Computed values

crystal; symmetry; method; formation energy per atom [eV per atom]
ZrTa₃N₆; P2₁/m, #11; r2SCAN; -1.38
Hg₂Cd₉; P6̄m2, #187; r2SCAN+rVV10; 0.01